Simulation summary

dissociation of adsorbed AlH₂(N(CH₃)₂) into adsorbed AlH₂ and adsorbed N(CH₃)₂ on Al/Rh-terminated RhAl(110)
functional: rev-vdW-DF2
d(Al–N) at the transition state for the bond being cleaved: 2.72 Å
ν‡ (magnitude of the imaginary frequency, fixed slab): 129 cm^-1
net Bader charge on the adsorbate in the activated complex: 0.21 e
zero-point vibrational energy correction to the forward reaction barrier: -0.01 eV

the reaction AlH(N(CH3)3)* → AlH* + N(CH3)3* on Al/Sc-terminated Al3Sc(111)
functional: rev-vdW-DF2
d(Al–N) at the transition state for the bond being cleaved: 3.19 Å
ν‡ (magnitude of the imaginary frequency, fixed slab): 75 cm^-1
zero-point vibrational energy correction to the forward reaction barrier: -0.07 eV

the reaction Al(Me-amd)(CH3)* → Al(CH3)* + Me-amd* on Ni(111), Me-amd: N,N'-dimethylacetamidinate
functional: rev-vdW-DF2
d(Al–N) at the transition state for the bond being cleaved: 2.65 Å
ν‡ (magnitude of the imaginary frequency, fixed slab): 105 cm^-1
net Bader charge on the adsorbate in the activated complex: 0.65 e
zero-point vibrational energy correction to the forward reaction barrier: 0.00 eV

Al(N(CH₃)₂)2F* → Al(N(CH₃)₂)F* + N(CH₃)₂* on the Al-terminated γ-TiAl(110) surface
functional: rev-vdW-DF2
d(Al–N) at the transition state for the bond being cleaved: 2.90 Å
ν‡ (magnitude of the imaginary frequency, fixed slab): 124 cm^-1
net Bader charge on the adsorbate in the activated complex: -1.38 e
zero-point vibrational energy correction to the forward reaction barrier: -0.03 eV

AlH₂(Me-amd)* → AlH₂* + Me-amd* on NiAl(110) (Al/Ni termination), Me-amd: N,N'-dimethylacetamidinate
functional: rev-vdW-DF2
d(Al–N) at the transition state for the bond being cleaved: 3.64 Å
ν‡ (magnitude of the imaginary frequency, fixed slab): 9 cm^-1
net Bader charge on the adsorbate in the activated complex: -0.28 e
zero-point vibrational energy correction to the forward reaction barrier: 0.01 eV

reaction Al(N(CH3)2)2(iPr-amd)* → Al(N(CH3)2)2* + iPr-amd* on Al-terminated θ-CuAl2(001), iPr-amd: N,N'-diisopropylacetamidinate
functional: rev-vdW-DF2
remark: the surface itself rearranges; a much lower path may exist; DFT didn't follow the whole path
d(Al–N) at the transition state for the bond being cleaved: 2.91 Å
ν‡ (magnitude of the imaginary frequency, fixed slab): 51 cm^-1
net Bader charge on the adsorbate in the activated complex: -0.82 e
zero-point vibrational energy correction to the forward reaction barrier: -0.09 eV

Al(N(CH₃)₂)F* decomposition to AlF* and N(CH₃)₂* on the Al termination of RuAl(100)
functional: rev-vdW-DF2
d(Al–N) at the transition state for the bond being cleaved: 3.19 Å
ν‡ (magnitude of the imaginary frequency, fixed slab): 135 cm^-1
net Bader charge on the adsorbate in the activated complex: -1.18 e
zero-point vibrational energy correction to the forward reaction barrier: -0.07 eV

ligand-loss step Al(N(CH₃)₂)3Br(ad) → Al(N(CH₃)₂)2Br(ad) + N(CH₃)₂(ad) on the Al-terminated Al₃Ti(110) slab
functional: rev-vdW-DF2
d(Al–N) at the transition state for the bond being cleaved: 2.89 Å
ν‡ (magnitude of the imaginary frequency, fixed slab): 62 cm^-1
net Bader charge on the adsorbate in the activated complex: -1.64 e
zero-point vibrational energy correction to the forward reaction barrier: -0.07 eV